DFT results

Compound	Functional	Remark	Gibbs free energy change on adsorption (harmonic) at 200 °C and 10 Pa [eV]	Gibbs free energy change on adsorption (harmonic) at 300 °C and 10 Pa [eV]	Gibbs free energy change on adsorption (harmonic) at 400 °C and 10 Pa [eV]
Al(CH3CH(CH2)CH3)2Cp adsorbed on Al/Cu-terminated θ-CuAl2(101)	r²SCAN+rVV10//rev-vdW-DF2	the same calculation in rev-vdW-DF2 missed its lab check on binding energies	-0.14	0.16	0.46
HF on Al-terminated D0₂₃-ZrAl₃(110)	r²SCAN+rVV10//rev-vdW-DF2	the same calculation in rev-vdW-DF2 missed its lab check on binding energies; some starts fell apart, so it may be short-lived	0.66	0.86	1.05